According to r2SCAN, CoNi3Ge2Si2 [Pm] (+0.5% uniaxial strain along [001]) has a longest distance from Co to its first shell of neighbours of 2.835 Å. According to PBEsol, RuCoSi2 [P21] (-3% biaxial strain in the (001) plane) has a longest distance from Co to its first shell of neighbours of 2.870 Å and a strain normal to the (001) plane of 3.310 %. According to PBE, Fe2CoPt [Amm2] has a longest distance from Co to its first shell of neighbours of 2.676 Å. According to PBE, CoPd [C2/m] (-0.5% biaxial strain in the (100) plane) has a longest distance from Co to its first shell of neighbours of 2.990 Å and a strain normal to the (100) plane of 0.381 %. According to PBE, CoNi3Si8 [Pmmm] has a longest distance from Co to its first shell of neighbours of 2.333 Å. According to PBE+D3(BJ), CoSnH3 [Cmcm] (+1.5% uniaxial strain along [001]) has a longest distance from Co to its first shell of neighbours of 1.619 Å and a mean transverse strain of -0.263 %. According to PBEsol, RuCo5 [C2/m] (-2% biaxial strain in the (100) plane) has a longest distance from Co to its first shell of neighbours of 2.525 Å and a strain normal to the (100) plane of 0.811 %. At the r2SCAN level, Ti2NbCo8Cu [Pmm2] (+1% biaxial strain in the (001) plane) shows a longest distance from Co to its first shell of neighbours of 2.747 Å and a strain normal to the (001) plane of -0.939 %.